{"formula": "hydroxylated monoclinic HfO2(-111), with 2.3 terminal OH and 2.3 bridging OH per nm²", "case": "C atom (bonded to H, 2 C and Ru; one of 4 alike) of intact adsorbed tricarbonyl(1,3-cyclohexadiene)ruthenium, coverage 0.76 per nm²", "xc": "r2SCAN ΔSCF on r2SCAN+rVV10 geometries", "remark": "its lab check passed, but had no case like this", "core-level C 1s binding energy (from the vacuum level of the adsorbate-free surface, calibrated to one measured line) [eV]": 289.95}
{"formula": "uncovered (110) face of molybdenum", "case": "C atom (in C6H18N3Ti; bonded to 3 H and N; C-N 1.44 Å) of the adsorbed product of the step Ti(NMe2)4 → Ti(NMe2)3* + NMe2*, surface coverage 0.89 nm⁻²", "xc": "RPBE ΔSCF on r2SCAN+rVV10 geometries", "remark": "its lab check passed, but had no case like this; the product may have lower forms; the hole is probably overscreened in this small cell", "core-level C 1s binding energy (from the Fermi level, calibrated to one measured line) [eV]": 285.63}
{"formula": "Ir(111) with a quarter monolayer of O adsorbed at fcc hollows in a (2×2) pattern", "case": "C atom (in C4H10Al; bonded to 2 H, C and Al) of reacted AlEt3 (split into C4H10Al (on Ir and O) and C2H5 (on O)), surface coverage 0.98 nm⁻²", "xc": "r2SCAN ΔSCF on r2SCAN+rVV10 geometries", "remark": "its lab check passed, but had no case like this; other products may be lower", "core-level C 1s binding energy (from the Fermi level, calibrated to one measured line) [eV]": 283.04}
{"formula": "Ru(0001) slab with H adatoms in threefold fcc sites at full monolayer coverage", "case": "C atom (in C6H18N3Sn; bonded to 3 H and N; one of 6 alike) of reacted Sn(NMe2)4 (split into C6H18N3Sn (on Ru) and C2H7N (with H from the slab, with no bond to the surface)), surface coverage 0.99 nm⁻²", "xc": "PBEsol ΔSCF on r2SCAN+rVV10 geometries", "remark": "its lab check passed, but had no case like this; other products may be lower; the hole is probably overscreened in this small cell; a charge-transfer final state, so the main line may lie higher", "core-level C 1s binding energy (from the Fermi level, calibrated to one measured line) [eV]": 285.40}
{"formula": "α-cristobalite SiO2(101) surface with 4.9 single silanol groups per nm²", "case": "C atom (in a molecule with no bond to the surface; bonded to 3 H and C; one of 4 alike) of intact adsorbed SiH3(NiPr2), surface coverage 0.61 nm⁻²", "xc": "r2SCAN ΔSCF on r2SCAN+rVV10 geometries", "remark": "its lab check passed, but had no case like this", "core-level C 1s binding energy (from the vacuum level of the adsorbate-free surface, calibrated to one measured line) [eV]": 290.29}
{"formula": "amorphous Al2O3 with 7.2 OH groups/nm²", "case": "C atom (bonded to N and 2 C; one of 2 alike) of intact adsorbed benzotriazole, surface coverage 0.90 nm⁻²", "xc": "r2SCAN ΔSCF on r2SCAN+rVV10 geometries", "remark": "its lab check passed, but had no case like this; one small patch, and a learned potential made the glass; the surface is metastable, as it has a lower form", "core-level C 1s binding energy (from the vacuum level of the adsorbate-free surface, calibrated to one measured line) [eV]": 291.33}
{"formula": "pristine (-111) facet of m-ZrO2", "case": "C atom (in C5H7O2; bonded to H and 2 C) of reacted acetylacetone (enol) (split into C5H7O2 (on Zr) and H (on O)), surface coverage 0.75 nm⁻²", "xc": "r2SCAN ΔSCF on r2SCAN+rVV10 geometries", "remark": "its lab check passed, but had no case like this; other products may be lower", "core-level C 1s binding energy (from the vacuum level of the adsorbate-free surface, calibrated to one measured line) [eV]": 289.38}
{"formula": "clean a-InGaZnO4 slab", "case": "C atom (bonded to 3 H and C; C-C 1.52 Å) of intact adsorbed SiH3(NiPr2), surface coverage 0.86 nm⁻²", "xc": "r2SCAN ΔSCF on r2SCAN+rVV10 geometries", "remark": "its lab check passed, but had no case like this; one small patch, and a learned potential made the glass; partly dissociated, with a bond stretched by over 18%; at best metastable, as a reacted form is lower; a bond of the surface opens", "core-level C 1s binding energy (from the vacuum level of the adsorbate-free surface, calibrated to one measured line) [eV]": 291.19}
{"formula": "clean RuAl(110) slab", "case": "C atom (in C14H17Ru; bonded to H, 2 C and Ru, and to Ru of the surface) of reacted Ru(EtCp)2 (split into C14H17Ru (on Al and Ru) and H (on Ru)), surface coverage 1.00 nm⁻²", "xc": "RPBE ΔSCF on r2SCAN+rVV10 geometries", "remark": "its lab check passed, but had no case like this; other products may be lower", "core-level C 1s binding energy (from the Fermi level, calibrated to one measured line) [eV]": 284.43}
{"formula": "gaseous 1,3-dimethylimidazol-2-ylidene (IMe)", "case": "C atom (bonded to 3 H and N; one of 2 alike), isolated molecule", "xc": "HSE06 ΔSCF on r2SCAN+rVV10 geometries", "core-level C 1s binding energy (from the vacuum level, calibrated to one measured line) [eV]": 291.77, "core-level C 1s binding-energy shift (relative to C bonded to 4 H in gaseous CH4) [eV]": 0.93}
{"formula": "(2×1)-reconstructed Si(100) surface with one Si–OH and one Si–H per dimer, all Si–OH on the same side of the row", "case": "C atom (bonded to H, O and 2 C) of intact adsorbed AlMe2(OiPr), surface coverage 0.85 nm⁻²", "xc": "HSE06 ΔSCF on r2SCAN+rVV10 geometries", "remark": "its lab check passed, but had no case like this", "core-level C 1s binding energy (from the vacuum level of the adsorbate-free surface, calibrated to one measured line) [eV]": 290.49}
{"formula": "uncovered (110) face of tungsten", "case": "C atom (in CO; bonded to O, and to 3 W of the surface) of the adsorbed product of the step W(CO)6 → W(CO)5* + CO*, surface coverage 0.88 nm⁻²", "xc": "r2SCAN ΔSCF on r2SCAN+rVV10 geometries", "remark": "its lab check passed, but had no case like this; the product may have lower forms", "core-level C 1s binding energy (from the Fermi level, calibrated to one measured line) [eV]": 284.62}
{"formula": "bare β-Si3N4(0001)", "case": "C atom (bonded to 3 H and N; one of 8 alike) of intact adsorbed Hf(NMe2)4, coverage 0.67 per nm²", "xc": "r2SCAN ΔSCF on r2SCAN+rVV10 geometries", "remark": "its lab check passed, but had no case like this; the surface is metastable, as it has a lower form; partly dissociated, with a bond stretched by over 18%", "core-level C 1s binding energy (from the vacuum level of the adsorbate-free surface, calibrated to one measured line) [eV]": 291.22}
{"formula": "clean NiAl(110) slab", "case": "C atom (in C4H10Ga; bonded to 2 H, C and Ga; one of 2 alike) of reacted GaEt3 (split into C4H10Ga (on Al and Ni) and C2H5 (on Al and Ni)), surface coverage 1.08 nm⁻²", "xc": "PBEsol ΔSCF on r2SCAN+rVV10 geometries", "remark": "its lab check passed, but had no case like this; other products may be lower", "core-level C 1s binding energy (from the Fermi level, calibrated to one measured line) [eV]": 283.52}